DFT results

When one S atom captured by the Ni monovacancy in Al₃Ni₂ in No. 164 (S adjacent to 7 Al) is calculated with PBEsol on rescaled r2SCAN geometries (remark: not checked against measurements; the lowest interstitial has a host atom off its site, which may take a high barrier to reach; in the undisturbed crystal it would dissolve less, bind to vacancies more strongly and perhaps move faster), the interstitial S–vacancy binding energy without zero-point correction (positive = attractive) is 1.25 eV and the trapping energy of interstitial sulfur at the vacancy (positive if trapping is favourable, including r2SCAN zero-point energy) is 1.25 eV.